Calculated properties

Crystal; Space group; Theory; Refractive index n (λ → ∞); Electronic part of the relative permittivity (εel); RI at 589 nm; Birefringence Δn at long wavelengths; Birefringence at a wavelength of 589 nm; E_onset (direct absorption, α = 1/μm) [eV]
CoSeCl; P3m1; r²SCAN+rVV10 shifted to the HSE06 gap; 2.73; 7.43; 3.00; 0.471; 0.586; 2.91
La₃Al₂MoO₉; P3̄m1; r²SCAN+U shifted to the HSE06 gap; 2.25; 5.05; 2.39; 0.005; 0.005; 2.35